Within PBEsol on r2SCAN+rVV10 geometries, anatase TiO₂ co-doped with 1 In and 1 Sb on Ti sites per 8 formula units (lowest arrangement found, stress-free, space group P1, the ideal anatase cell's axes a ≤ b) (remark: not checked against measurements) is found to have an avg. Sb Born effective charge (BEC, aa component) of 5.63 e, a mean Sb BEC along b of 5.95 e, a site-averaged BEC of Sb along c of 5.30 e, an avg. O Born effective charge (BEC, aa component) of -2.87 e, a mean O BEC along b of -2.85 e and a site-averaged BEC of O along c of -2.56 e.
Within PBEsol on r2SCAN+rVV10 geometries, anatase TiO₂ co-doped with 4 In and 4 Sb on Ti sites per 8 formula units (lowest arrangement found, stress-free, space group I-4m2, the ideal anatase cell's axes a ≤ b) (remark: not checked against measurements) is found to have an avg. Sb Born effective charge (BEC, aa component) of 5.29 e, a mean Sb BEC along b of 5.29 e, a site-averaged BEC of Sb along c of 4.33 e, an avg. In Born effective charge (BEC, aa component) of 3.16 e, a mean In BEC along b of 3.16 e and a site-averaged BEC of In along c of 3.72 e.